Simulation summary

the gas-phase dissociative ionization e⁻ + AlH2(CF3) → AlH2 + CF3⁺ + 2 e⁻ | CCSD(T)//ωB97X-D3(BJ) (remark: not checked against measurements) | thermochemical threshold energy at 0 K: 12.46 eV
Si2N2O (space group Cmc21), F on O's site next to a vacancy of Si, charge -3, C1 symmetry | PBEsol at r²SCAN's lattice | bond length F-Si (at the defect): 1.585 Å
zb-Ga0.75Sc0.25N:Gd with Gd on 2.08% of cation sites, zero pressure, one Ga35Sc12GdN48 SQS | DFT-r2SCAN (remark: not checked against measurements) | energy relative to the wurtzite phase: 58.1 meV per formula unit
HNEtMe adsorbed on Ir(111), with a quarter layer of O in fcc hollows (2×2), molecularly adsorbed at 0.98 per nm² | rev-vdW-DF2 | shortest bond from adsorbate N to surface Ir: 2.23 Å
monoclinic hafnium dioxide, interstitial nickel atom, charge -1, spin 1/2, about C1 symmetry, nucleus: O with 1 Ni at 1.94 Å and 3 Hf at 2.07 to 2.15 Å, 1.94 Å from the atom with the most spin | DFT-HSE06 (remark: this charge is never the stable one) | principal ¹⁷O hyperfine value (smallest in size): -19.5 MHz | principal ¹⁷O hyperfine value (middle in size): -20.0 MHz | principal ¹⁷O hyperfine value (largest in size): -52.2 MHz | core-polarization part of the isotropic ¹⁷O hyperfine coupling: 8.12 MHz
the reaction Hf(NH)Cl3* → HfNCl3* + H* on Hf/N-terminated HfN(100) | optB88-vdW//rev-vdW-DF2 (remark: this method puts whole depositions too far uphill; the program warned about an electronic state) | reaction energy (each species adsorbed separately): 0.24 eV
monoclinic Al7InN8 (space group No. 8), interstitial ruthenium atom, ordered alloy | DFT-HSE06 (remark: a lower state may be missing; less sure for a partly filled d or f shell; the host's gap may be too narrow; this method missed its lab check) | transition level above valence band (+3/+2): 0.47 eV | transition level below conduction band (+3/+2): 4.08 eV | transition level above valence band (+2/+1): 3.22 eV | transition level below conduction band (+2/+1): 1.33 eV
monoclinic zirconium oxide (space group No. 14), beryllium replacing zirconium, net charge -2 e | DFT-r2SCAN | Bader charge of O (one atom 1.7 Å from the defect's centre): -1.45 e | Bader charge of O (mean over 2 atoms 1.8 Å from the defect's centre): -1.42 e | Bader charge of O (one atom 2.6 Å from the defect's centre): -1.32 e | Bader charge of O (one atom 2.7 Å from the defect's centre): -1.29 e | Bader charge of O (mean over 2 atoms 2.8 Å from the defect's centre): -1.30 e | Bader charge of Zr (one atom 3.0 Å from the defect's centre): 2.63 e
decomposition of surface-bound RuO3 to surface-bound RuO2 and oxygen adatom on Ru(0001) | rev-vdW-DF2 (remark: the saddle has no imaginary mode on a rigid slab) | Ru-O distance in the transition state (breaking bond): 2.14 Å | net Bader charge on the adsorbate in the transition state: -1.40 e | zero-point correction to the forward barrier: -0.03 eV
decomposition of surface-bound Rh(CH2CHCHCH2) to surface-bound Rh(CH2CHCCH2) and hydrogen adatom on Rh(211) | rev-vdW-DF2 (remark: this method missed its lab check) | activation barrier from the adsorbed reactant: 0.79 eV
[SeO4]²⁻ anion in water, four-coordinate tetrahedral, total spin 0 | ωB97M-V/SMD//B3LYP-D4 with no outer waters | Wiberg bond order from Se to oxo: 0.96
LaF3 bulk phase (space group P-3c1), etch reaction LaF3(s) + 2 pyridine(g) → LaF3(py)2(g) (py = pyridine) | RPBE//r²SCAN+rVV10 (remark: only r2SCAN+rVV10 has a lab check's verdict) | overall reaction energy per atom removed: 1.06 eV
hcp Ti(0001) / C54 TiSi2(001) junction, layers listed bottom to top, 19:7 surface-cell match, strain up to 0.9%, close-packed rows of each crystal rotated 11° from those of the previous one, a < b < c setting | RPBE (remark: the same calculation in r2SCAN missed its lab check; an idealized interface) | work of adhesion (between the lower Ti and the upper TiSi2): 3.28 J/m²
gas-phase dissociative electron attachment e⁻ + AlMe2(NHtBu) → AlMe2 + NHtBu⁻ | r²SCAN-D4//ωB97X-D3(BJ) (remark: not checked against measurements) | thermochemical threshold energy at 0 K: 3.46 eV
gas-phase dissociative electron attachment e⁻ + Hf(NMe2)3(NEtMe) → Hf(NMe2)2(NEtMe) + NMe2⁻ | ωB97M-V//ωB97X-D3(BJ) (remark: not checked against measurements) | thermochemical threshold energy at 0 K: 3.73 eV
hydroxylated β-Ga2O3(010), with 5.8 terminal OH and 5.8 bridging OH per nm², etch step *Ga + *OH + HCl(g) → *Ga-Cl + H2O(g) (HCl turning OH into H2O), computational cell spanning 1.37 nm² in the surface plane | rev-vdW-DF2//r²SCAN+rVV10 (remark: not checked against measurements; no saddle was found) | overall barrier (largest rise from any state to a later one, desorption included): 0.72 eV